NiAg2Cu4 [I4mm], (100) surface, 6.9 Å film / TM (remark: doubtful: it includes the strain energy of another functional's geometry) / surface energy 1.96 J/m²
tetragonal Y2Ba2Ge2O (100) [I4/mmm], t_film = 11.6 Å / PBEsol / surface energy 1.03 J/m²
tetragonal Hg3BeS4 (100) [I-42m], t_film = 14.0 Å / HSE06 / surface energy 0.52 J/m²
tetragonal Cu8Se (100) [I4/mmm], t_film = 3.9 Å / HSE06 (remark: doubtful: it includes the strain energy of another functional's geometry) / surface energy 1.38 J/m²
tetragonal Zr2Si (100) [I4/mmm], t_film = 3.9 Å / r2SCAN / surface energy 1.87 J/m²
hexagonal Zn3CuSc3Si2 (10-10) [P-62m], t_film = 5.5 Å / PBEsol / surface energy 1.84 J/m²
orthorhombic Sn2ZnBa (001) [Cmcm], t_film = 4.7 Å / PBEsol / surface energy 0.67 J/m²
BaCuGa3 [I4mm], (100) surface, 8.8 Å film / HSE06 (remark: doubtful: it includes the strain energy of another functional's geometry) / surface energy 0.79 J/m²
monoclinic MnMo2V6 (001) [C2/m], t_film = 12.6 Å / PBEsol / surface energy 3.33 J/m²
tetragonal AlGa2 (001) [P4/mmm], t_film = 6.1 Å / LDA / surface energy 0.73 J/m²
trigonal ZrAl2PbO6 (11-20) [P-3m1], t_film = 6.9 Å / WC (remark: doubtful: it includes the strain energy of another functional's geometry) / surface energy 0.70 J/m²
cubic PdBi2 (110) [Fm-3m], t_film = 7.2 Å / r²SCAN+SOC / surface energy 0.43 J/m²
tetragonal Pb3Au (100) [I-42m], t_film = 9.0 Å / HSE12s (remark: doubtful: it includes the strain energy of another functional's geometry) / surface energy 0.49 J/m²
cubic GaCuPdIr (110) [F-43m], t_film = 6.3 Å / PET-OMat-S (machine-learned potential) / surface energy 1.55 J/m²
La2NBi [P4/nmm], (100) surface, 7.2 Å film / r2SCAN / surface energy 0.95 J/m²
monoclinic Al5P2As2Sb (010) [Cm], t_film = 8.0 Å / optB86b-vdW (remark: doubtful: it includes the strain energy of another functional's geometry) / surface energy 0.89 J/m²
rhombohedral Mo2Ta5 (0001) [R-3m], t_film = 6.5 Å / r²SCAN+SOC / surface energy 3.61 J/m²
TiMoSi4 [C2/m], (001) surface, 14.1 Å film / PET-MAD-S 1.6 (machine-learned potential) / surface energy 1.51 J/m²
Ba2SrAg [R3m], (11-20) surface, 6.8 Å film / LDA / surface energy 0.63 J/m²
Nb2Ru [P-3m1], (11-20) surface, 9.0 Å film / HSE06 (remark: doubtful: it includes the strain energy of another functional's geometry) / surface energy 2.72 J/m²
hexagonal SnPtY (10-10) [P-62m], t_film = 19.3 Å / r2SCAN / surface energy 1.37 J/m²
tetragonal SnSc3O (100) [P4/mbm], t_film = 6.2 Å / r²SCAN+rVV10 / surface energy 1.48 J/m²
orthorhombic NaO3 (110) [Imm2], t_film = 13.4 Å / PBEsol+D3(BJ) (remark: doubtful: it includes the strain energy of another functional's geometry) / surface energy 0.22 J/m²
tetragonal CoLaSb2 (101) [P4/nmm], t_film = 4.0 Å / r2SCAN / surface energy 0.77 J/m²